cubic NpS (Fm3̄m), V_S[0], 32-atom host supercell by PBEsol → average nearest-neighbor outward relaxation at the defect site -0.078 Å, largest displacement magnitude among host-lattice atoms 0.078 Å
CuCdAlS3 (Cm) by HISS → average electron effective mass 0.24 m_0
rhombohedral Ta₆Al₇ (R3̄m) by MVS → calculated band gap 0.0 eV
tetragonal Rb₂NiBr₄Cl₂ (I4/mmm), Niᵢ[0], supercell size: 36 atoms, reference: pure elements by PBEsol (remark: doubtful) → E_form -0.7 eV
orthorhombic TaRh₂(001) slab (Cmcm), 7.8 Å thin film by PBEsol+DMFT → max. long-lived d moment (PM state) 0.072 μ_B, maximum equal-time d-shell moment 1.259 μ_B, quasiparticle mass enhancement 1.094
SrLa2Bi9 (P4/mmm), neutral La interstitial, 24-atom cell by LDA (remark: doubtful) → DOS near EF (about ±0.4 eV) 0.495 states/eV per atom
triclinic GaAl₂N₂As (P1), Cuᵢ[0], 24-atom host supercell by HSE06 → DOS near EF (about ±0.4 eV) 0.092 states/eV per atom
Sc2Zn2O5 (R3m), neutral O vacancy (site 1 of 5), 36-atom cell, from the pure elements by PBEsol → E_form 5.9 eV
orthorhombic CdHg₄STe₄ (Imm2) by PET-OMat-S (machine-learned potential) (remark: without LO-TO splitting) → highest phonon wavenumber at q = 0 (without LO–TO splitting) 211 cm⁻¹
tetragonal Pt₂NiCu₃(001) slab (I4₁/amd), 22.0 Å thin film by PBEsol → calculated band gap 0.0 eV
monoclinic CsRb₄F₅(100) slab (C2/m), 17.4 Å thin film by PBEsol → specific surface energy 0.4 J/m^2
monoclinic La₂Ag₂O₅(100) slab (C2/m), 6.1 Å thin film by PBEsol → work function φ 4.8 eV
MgZrRhAl (F-43m), Cd substituting for Al, 1 in 8 by r2SCAN → energy of substitution 1.4 eV
triclinic KSb₂Se₄ (P1̄) by r2SCANh → calculated max. energy gap near EF 1.568 eV, calculated electronic gap between occupied and empty levels 1.568 eV
CsReCl6 (R-3), (11-20) surface, 9.3 Å film by LDA → work function φ 6.1 eV
CaNiSi2, (11-20) film, about 8 Å thick (on the ordered crystal's own axes), with Sr for the outermost Ca by HSE03+SOC → work function φ 3.4 eV
ZrCo2Al (Fm-3m) by LDA → DOS near EF (about ±0.2 eV) 0.561 states/eV per atom, average Fermi velocity 3.109 10⁵ m/s, spin polarisation near the Fermi level 42.59 %, largest atomic spin magnetic moment 0.507 μ_B
orthorhombic Sr₄Pd₈InGa₃ (Fmm2) by PET-OMat-S (machine-learned potential) → transverse elastic wave velocity in the polycrystal 1.752 km/s, ΘD (elastic) 204.8 K
Nb₅Ni, slab cut parallel to the (010) plane, roughly 13 Å in thickness, a {110} face of the cubic parent, outermost niobium substituted with titanium by HSE06 → DOS near EF (about ±0.2 eV) 1.069 states/eV per atom
orthorhombic In₂Ga₂P₃As (Amm2) by mTASK → calculated max. energy gap near EF 1.765 eV, calculated electronic gap between occupied and empty levels 1.765 eV
Pd₂AuIn₂, slab cut parallel to the (100) plane, ca. 11 Å thick, in the ordered crystal's own setting, outermost In sites occupied by Cu by PBEsol → DOS near EF (about ±0.2 eV) 0.378 states/eV per atom
monoclinic TaNb₂MoW₂ (C2/m) by r2SCAN → calculated band gap 0.0 eV
triclinic NaSO₄(001) slab (P1̄), 11.5 Å thin film by SOGGA → E_vac − E_VBM 7.0 eV
trigonal Sn₅Ge₄Si₃ (P3m1), Pb_Si (next to 3 Ge and 1 Sn), site fraction 1/9 by r2SCAN+rVV10 → energy of substitution -0.1 eV
Ag2Zn3Ga2 (C2/m), (100) surface, 17.3 Å film by TM → calculated band gap 0.0 eV
monoclinic CrRhPtPd (Pm), Rh_Cr[0], 32-atom host supercell by r2SCAN → DOS near EF (about ±0.4 eV) 0.854 states/eV per atom, spin polarisation near the Fermi level 10.02 %, total magnetic moment per cell 0.920 μ_B, largest atomic spin magnetic moment 2.780 μ_B
rhombohedral Al₂PSb(112̄0) slab (R3m), 4.1 Å thin film by r2SCAN+D3(BJ)-ATM+SOC (remark: doubtful: it includes the strain energy of another functional's geometry) → specific surface energy 0.6 J/m^2
orthorhombic Ca₂ScO₃ (Immm) by PBEsol → lowest optical-branch frequency at the BZ center (negative for an imaginary mode) 204.7 cm⁻¹
Pb8S3Se3Te2 (Pm), neutral Se vacancy (site 1 of 3), 32-atom cell, from the pure elements by SevenNet-l3i5 (machine-learned potential) → E_form 1.8 eV
stannite Cu2HgGeS4 (I-42m), Se substituting for Cu, 1 in 8 by HSE06 (remark: doubtful) → total magnetic moment per cell 0.000 μ_B, largest atomic spin magnetic moment 0.000 μ_B
tetragonal Rb₂NaMnF₆(100) slab (I4/mmm), 8.8 Å thin film by HSE06 → calculated band gap 3.6 eV
rhombohedral KNa₂SbCl₆ (R3), Sr_Na (site 1 of 2), site fraction 1/8 by LMBJ → total magnetic moment per cell 1 μ_B, largest atomic spin magnetic moment 0.142 μ_B